DFT results

| compound | space group | system | functional | remark | result |
|---|---|---|---|---|---|
| a-In–Ga–Zn–O with cation ratio In:Ga:Zn = 2:2:1 | - | O atom (bonded to 3 In and 1 Zn at 2.08 to 2.47 Å), defect-free, melt-quenched sample 6 | HSE06 on r2SCAN geometries | such values missed their lab check; a learned potential made the glass | electric quadrupole coupling constant C_Q of the O-17 nucleus 4.28 MHz |
| reaction Si(CH3)(N(C(CH3)(NCH3))(CH3))* → Me-amd* + SiCH3* on Ru(0001) | - | Me-amd: N,N'-dimethylacetamidinate | rev-vdW-DF2 | - | breaking N-Si bond distance at the TS 2.56 Å; transition-state imaginary-mode wavenumber with immobile slab atoms, sign dropped 56 cm^-1; net QTAIM charge on the adsorbate in the transition state 0.19 e; ZPE correction to the forward barrier 0.00 eV |
| quartz (O₂Si) | P3₂21 | V_Si-Hᵢ associate, net charge -3 e | r²SCAN | such values missed their lab check; an unsure alignment; the frozen core may make Si's shifts 10 to 20% too large | defect-induced change in the 2p binding energy of one silicon atom 1.7 Å from the center of the defect (initial-state model, relative to the perfect crystal) -2.09 eV; defect-induced change in the 2p binding energy of one silicon atom 1.8 Å from the center of the defect (initial-state model, relative to the perfect crystal) -2.65 eV; defect-induced change in the 2p binding energy of one silicon atom 3.5 Å from the center of the defect (initial-state model, relative to the perfect crystal) -3.20 eV; defect-induced change in the 2p binding energy of one silicon atom 4.3 Å from the center of the defect (initial-state model, relative to the perfect crystal) -1.91 eV; defect-induced change in the 2p binding energy of one silicon atom 4.6 Å from the center of the defect (initial-state model, relative to the perfect crystal) -2.52 eV; defect-induced change in the 2p binding energy of one silicon atom 5.5 Å from the center of the defect (initial-state model, relative to the perfect crystal) -3.44 eV |
| single Ru adatom at an A step (with a square microfacet) of Ir(111) | - | - | RPBE | the same calculation in r2SCAN+rVV10 missed its lab check on metal adatoms; functionals disagree on its spin | adsorption energy at the base of the step, with respect to an isolated atom (negative means binding) -5.650 eV |
| clean (110) surface of tungsten | - | reaction HfCp2Cl2 → C10H9Cl2Hf* + H* (by C-H scission; HfCp2Cl2 = dichlorobis(cyclopentadienyl)hafnium) at a full inhibitor layer of acetic acid (bound by AcOH → C2H3O2* + ½ H2; 7.4 per nm²), less one molecule per cell,, surface cell area 1.48 nm² | optB88-vdW//r2SCAN+rVV10 | not checked against measurements; from a constrained structure, not a true saddle | E_TS relative to the separated reactants 3.99 eV; barrier height measured from the adsorbed state 4.55 eV; increase in TS energy caused by the inhibitor, relative to the uninhibited surface, each at its best site 5.53 eV |
| hydroxylated wurtzite ZnO(0001) (5.6 bridging OH/nm²) | - | surface O atom (bonded to Zn, and to Mo of the adsorbate; 0.6 Å above the adsorbate-free surface's top heavy atom) beside the adsorbed product of the step O-H* + MoO2Cl2 → O-MoO2Cl* + HCl, at a coverage of 0.92/nm² | r2SCAN ΔSCF on r2SCAN+rVV10 geometries | its lab check passed, but had no case like this; the slab has an unscreened polarization field; the slab's own field lowers the top's lines by roughly 0.2 eV against the substrate's; the product may have lower forms | E_B(O 1s) (adsorbate-free surface E_vac = 0, calibrated to one experimental line) 533.64 eV; O 1s BE shift from the substrate signal 0.37 eV; O 1s BE shift from the substrate line (initial-state part only) 0.40 eV |
| 5-layer stack of BN in Ab Bc Cb Bc Cb stacking | - | atomic planes listed from the bottom, A/B/C for anions and a/b/c for cations | LDA | not checked against measurements | interlayer distance between the facing atomic planes of layers 1 and 2 from the bottom 3.228 Å; interlayer distance between the facing atomic planes of layers 2 and 3 from the bottom 3.253 Å; interlayer distance between the facing atomic planes of layers 3 and 4 from the bottom 3.247 Å; interlayer distance between the facing atomic planes of layers 4 and 5 from the bottom 3.247 Å |
| P substituting for Ir at the metastable form of the coincidence interface of IrAl(110) with O-terminated α-quartz SiO2(0001) | - | most energetically favourable site, 1 impurity atom per 1.27 nm², cell matching 10:6, misorientation 0°, strain on SiO₂ 1.4%/-0.6% | r²SCAN | an idealized interface, with no sites tried inside the SiO2; the partner has distorted; the clean interface may be only metastable; the host has moments that may be an artifact | shortest P–Ir interatomic distance involving the solute 2.42 Å; shortest P–Al interatomic distance involving the solute 2.96 Å; Bader charge of solute P -0.04 e; atomic volume of the P solute (Voronoi) 17.4 Å3 |